Simulation summary

* AuSn3 (I-42m): DFT-r2SCAN mean Bader basin volume (Au) 24.9 Å³, mean Bader basin volume (Sn) 24.9 Å³
* CaLa2ScSe4 (P2/m): r2SCAN+rVV10 mean interband ε2 from 800 to 2500 nm 6.3
* Rh2CdGa (P4/mmm): DFT-r2SCAN plasma frequency 5.37 eV, rms Fermi velocity 7.15 ×10⁵ m/s, resistivity times mean free path 13.4 ×10⁻¹⁶ Ω m², lowest plasma frequency 4.65 eV, highest plasma frequency 5.69 eV, resistivity times mean free path along best axis 12.0 ×10⁻¹⁶ Ω m²
* Cs2AgPdCl5 (P4/mmm): r2SCAN+rVV10 hole mass (in the ab plane) 0.46 m_e, hole mass (along c) 0.67 m_e
* Ti7Co6 (R-3m): DFT-r2SCAN (remark: metallic, and in good metals electrons carry most of the heat) bulk over shear modulus 2.51, longitudinal sound speed 6.09 km/s, transverse sound speed 3.11 km/s, mean sound speed 3.49 km/s, Debye temperature 439 K, minimum lattice thermal conductivity 1.2 W/(m K)
* C5H8N2O (P-1): r2SCAN+rVV10 elastic constant (C24) -4.5 GPa, elastic constant (C25) 1.5 GPa, elastic constant (C26) 1.3 GPa, elastic constant (C34) -7.9 GPa, elastic constant (C35) 5.6 GPa, elastic constant (C36) 1.4 GPa
* NiSn (Pbam): DFT-r2SCAN mean Bader charge (Ni) -0.36 e, mean Bader charge (Sn) 0.36 e
* Ca2YW2O8(AsO4) (I4_1/a): r2SCAN shifted to the HSE06 gap refractive index at 589 nm (across c) 2.02, refractive index at 589 nm (along c) 1.95; vs observed: refractive index 1.87 (paraniite-(Y), single crystal, at 589 nm, in the basal plane), refractive index 1.92 (paraniite-(Y), single crystal, at 589 nm, along c)